Calculated properties

[DFT-PBEsol] ZrTaSi2 (space group Pmc21): electronic DOS in a window of about ±0.4 eV centered on the Fermi energy = 0.446 states/eV per atom, Hill-averaged shear modulus G_H = 101.8 GPa, Hill-averaged Young's modulus = 257.0 GPa, highest zone-center phonon frequency of the computed cell = 439.7 cm^-1, ν_VRH = 0.263, longitudinal wave speed c_L in a polycrystal = 6.099 km s⁻¹